Within MACE-MPA-0 (machine-learned potential), Ni<sub>2</sub>LaSbC (No. 63) is found to have a formation energy of -0.34 eV atom⁻¹. IrGa2 (P-62m) was studied in r²SCAN, where its formation energy equals -0.39 eV atom⁻¹. Au5Ga2Sn2 (P-1) was studied in GGA-PBEsol, where its formation energy equals -0.19 eV atom⁻¹. Within r²SCAN, intermetallic RuRh<sub>4</sub> (No. 87) is found to have a formation energy of 0.02 eV atom⁻¹. Within optPBE-vdW, ordered Hf<sub>0.5</sub>Ti<sub>1.5</sub>Pt<sub>3</sub> (No. 38) (remark: doubtful: it includes the strain energy of another functional's geometry) is found to have a formation energy of -0.97 eV atom⁻¹. Mg2MnCoNi4N2 (I4/mmm) was studied in vdW-DF2 (remark: not the ground state), where its formation energy equals -0.18 eV atom⁻¹. intermetallic RuCuZn<sub>2</sub> (No. 166) was studied in r2SCAN+D3(BJ) (remark: doubtful: it includes the strain energy of another functional's geometry), where its formation energy equals 0.00 eV atom⁻¹. ordered W<sub>0.8</sub>Mo<sub>0.2</sub>C (No. 187) was studied in DFT-LDA, where its formation energy equals -0.26 eV atom⁻¹. iridium diphosphide (IrP<sub>2</sub>) (No. 14) was studied in SevenNet-l3i5 (machine-learned potential), where its formation energy equals -0.74 eV atom⁻¹. Within GGA-PBEsol, ordered Ba<sub>0.75</sub>Sr<sub>0.25</sub>Ir (No. 6) is found to have a formation energy of -0.15 eV atom⁻¹. InBi2Se4 (Pbam) was studied in HSE (remark: doubtful: it includes the strain energy of another functional's geometry), where its formation energy equals -0.33 eV atom⁻¹. ordered PdSe<sub>1.5</sub>S<sub>0.5</sub> (No. 164) was studied in r2SCAN+D3(BJ), where its formation energy equals -0.32 eV atom⁻¹. Within vdW-DF-cx, intermetallic Sc<sub>2</sub>ZrIn (No. 139) (remark: doubtful: it includes the strain energy of another functional's geometry) is found to have a formation energy of -0.25 eV atom⁻¹. Cs2TlSb (Imm2) was studied in r²SCAN, where its formation energy equals -0.48 eV atom⁻¹. Sc<sub>3</sub>As<sub>2</sub>S (No. 164) was studied in WC (remark: doubtful: it includes the strain energy of another functional's geometry), where its formation energy equals -1.64 eV atom⁻¹. Ag2CuSnSe4 (I-4) was studied in r²SCAN, where its formation energy equals -0.27 eV atom⁻¹. Within GGA-PBEsol, intermetallic CoNiCu<sub>4</sub> (No. 156) is found to have a formation energy of 0.03 eV atom⁻¹. Ta<sub>4</sub>CS<sub>5</sub> (No. 12) was studied in MS1 (remark: doubtful: it includes the strain energy of another functional's geometry), where its formation energy equals -0.91 eV atom⁻¹. Ta3W3SiGe2 (P-6) was studied in GGA-PBEsol, where its formation energy equals -0.26 eV atom⁻¹. rubidium tin trichloride (RbSnCl<sub>3</sub>) (No. 38) was studied in HSE (remark: doubtful: it includes the strain energy of another functional's geometry), where its formation energy equals -1.43 eV atom⁻¹. intermetallic TaWMo<sub>3</sub> (No. 8) was studied in PET-OMAD-S (machine-learned potential), where its formation energy equals -0.06 eV atom⁻¹. Within BEEF-vdW, Cu3SbTe4 (Pmn21) (remark: doubtful: it includes the strain energy of another functional's geometry) is found to have a formation energy of -0.03 eV atom⁻¹. Within SevenNet-l3i5 (machine-learned potential), ordered Hf<sub>2.5</sub>Zr<sub>0.5</sub>GaO (No. 38) is found to have a formation energy of -1.27 eV atom⁻¹. Within r²SCAN, Sc2O3 (R-3c) is found to have a formation energy of -3.86 eV atom⁻¹. Experiment gives Sc2O3 (Ia-3) a formation enthalpy of -1910.6 kJ/mol.